With DLPNO-CCSD(T)/CBS//B3LYP-D4 plus ωB97M-V/SMD solvation, we obtain for the aqueous reaction SiF3-N(SiH3)2 + HF2⁻ (Si–N scission, SiN_x cluster model) (1 further explicit water, etchant at 1 mol/L, associative path) (remark: this method missed its lab check; no saddle was found, so a constrained structure stands in for it; in ωB97M-V/SMD it lies below a neighboring minimum, so is no barrier from that side; with so few waters the separated reactants lie too high, so the etchant seems too reactive) a Gibbs free energy change at 25 °C from the separated reactants to transition state 1 (Si-F bond-forming step) of 35.3 kJ mol⁻¹. Calculations on In_i diffusion in zincblende zinc sulfide (path: the lowest for long-range travel, charge +1) with r2SCAN (remark: not checked against measurements) yield a diffusion energy barrier of 0.39 eV.